BN in F-43m, vacancy of B next to a vacancy of N, charge -2, atom: B with 4 N at 1.47 to 1.62 Å, 2.5 Å from the defect | r²SCAN (remark: the vacancy's electrons may be shared out unevenly) | B Bader charge q (ground state) 2.20 e | Bader charge difference Δq of B (defective minus pristine crystal) 0.01 e
methylated amorphous SiO$_2$ with 2.8 Si-CH$_3$/nm² and 1.4 OH/nm² (model of SiOCH), aniline adsorbed, 1.45 nm² cell, gas at 10 Pa | transition-state theory on rev-vdW-DF2//r²SCAN+rVV10 (remark: not checked against measurements; one patch of a glass that a learned potential made; the slab may have a lower form) | lg θ$_{eq}$ for molecular adsorption at 250 °C, with no reactions considered -5.5
clean NiSi(010) (Pnma setting, b the shortest axis), C atom (in C6H18N3Si; bonded to 3 H and N; one of 6 alike) of reacted SiH(NMe2)3 (split into C6H18N3Si (on Si) and H (on Ni)), coverage 0.89 per nm² | r²SCAN ΔSCF on r²SCAN+rVV10 geometries (remark: its lab check passed, but had no case like this; the thin slab distorts; the surface is metastable, as it has a lower form; other products may be lower; the hole is probably overscreened in this small cell) | C 1s binding energy (referenced to the Fermi level, calibrated to one measured line) 286.01 eV
m-hafnium(IV) oxide, V$_{\mathrm{Hf}}$, net spin 0 μB at charge 0 and 1 μB at charge -1 | r²SCAN + one-dimensional multiphonon theory with HSE06 coupling (remark: a lower electronic state was found; the carrier changes its orbital on the way; one vibration describes it poorly; the host also self-traps holes; other routes probably dominate; such values missed their lab check badly, and real capture can be far faster) | direct NMP hole capture cross section, 300 K, charge state -1 9.8e-16 cm²